compound; symmetry; theory; highest spin moment of any atom [μ_B]
SrV2Sb2O7; R32; r2SCAN; 1.740